Formula, Space group, Theory, Result, measured
NaGeTaO5, #15, hybrid DFT (HSE06), calculated direct gap Eg^dir 5.16 eV; bandgap calculated with spin–orbit coupling (SOC) 5.14 eV, -
lanthanum monobromide (LaBr), #166, r2SCAN+rVV10, ρ 5.05 g/cm^3, -
chalcopyrite CdGeP2, I-42d, r2SCAN with spin-orbit coupling, r²SCAN spin-splitting energy ΔE at the VBM 0.000 meV; r2SCAN Rashba coefficient αR at the valence band maximum 0.04 eV Å; CBM spin splitting (r2SCAN) 0.000 meV; r2SCAN Rashba coefficient αR at the CBM 0.03 eV Å; valence-band-edge valley splitting calculated with r²SCAN 0.000 meV, -
Ac2CdSe4, Fd-3m, hybrid DFT (HSE06), calculated direct gap Eg^dir 1.47 eV, -
CdGeSiO5, #15, hybrid DFT (HSE06), calculated bandgap energy 4.54 eV, -
HfTe (hafnium telluride), #129, DFT (r2SCAN), r2SCAN resistivity of a square wire of width 8 nm at 300 K 99.5 μΩ-cm, -
disodium peroxide (Na2O2), #194, DFT (r2SCAN), static dielectric constant 6.2, -
intermetallic Ce4PdTl12, #229, DFT (r2SCAN), absolute DOS spin polarization at EF 0.0 %, -
CaMg3(CO3)4, #155, DFT (r2SCAN), "maximum directional lattice thermal conductivity at 300 K from the Boltzmann transport equation with r2SCAN 3.91 W/mK; phonon mean free path at 50% cumulative lattice thermal conductivity at 300 K (BTE, r2SCAN) 6.1 nm; lattice contribution to the thermal conductivity at 300 K (directional average, single isotope per element, r2SCAN + BTE) 3.48 W/mK; relative weight of four-phonon processes in the scattering of heat-conducting phonons at 300 K (r2SCAN Boltzmann transport) 36 %", -
ferroelectric perovskite cadmium metatitanate, #33, DFT (r2SCAN), ρ 6.27 g/cm^3; formation energy ΔEcp relative to the most competing phases 26 meV atom⁻¹; cohesive energy Ec 5.38 eV per atom, "CdTiO3 (orthorhombic, Pnma): density = 6.5 g/cm³ (298 K)"
CaGeN2, #33, DFT (PBEsol), conduction-band effective mass 0.33 m_e, -
RbY(SeO3)2, Pnma, DFT (r2SCAN), formation energy -1.94 eV per atom, -
intermetallic LiRa5Au, #187, DFT (r2SCAN), ρ 5.60 g/cm^3; cohesive energy Ec 1.97 eV per atom, -
Cs2CeF6 (cesium cerium fluoride), #164, hybrid DFT (HSE06), calculated bandgap energy 5.46 eV, -
Bi2SnSe4 (bismuth tin selenide), #160, DFT (r2SCAN), net spin moment 0.00 μ_B/atom, -
cesium tetratellurite (Cs2Te4O9), #160, DFT (r2SCAN), formation energy -1.17 eV per atom, -
intermetallic LuGaAl2, #123, "phonons alone in PBEsol, at 300 K", electron mean free path λ (300 K) 13.5 nm, -
LiMgAuSb (lithium magnesium gold antimonide), #216, DFT (r2SCAN), ρ 7.37 g/cm^3; formation energy ΔEcp relative to the most competing phases 329 meV atom⁻¹; total DOS at the Fermi energy 0.60 per eV per atom, -
La3Sb (lanthanum antimonide), #221, PBEsol with the coupling to phonons, Sommerfeld coefficient 19.72 mJ/(mol K²), -
K3TeO4F, #215, hybrid DFT (HSE06), calculated bandgap energy 5.08 eV, -
Na2RuPdAs2 (sodium ruthenium palladium arsenide), #129, DFT (r2SCAN), formation energy -0.47 eV per atom, -
SrWO3 (strontium tungsten oxide), #221, "PBEsol, from the Fermi surface", directionally averaged Drude plasma energy 6.03 eV, -
CsIrAs (cesium iridium arsenide), #129, DFT (r2SCAN), room-temperature resistivity 35.6 μΩ-cm, -
L21 Ir2MnAl, -, DFT (r2SCAN), maximum magnetic moment on an individual atom 3.77 μ_B; μ_0M_s 0.00 T; absolute DOS spin polarization at EF 0.0 %; energy by which FM order is favored over the best competing order -31 meV per magnetic atom, -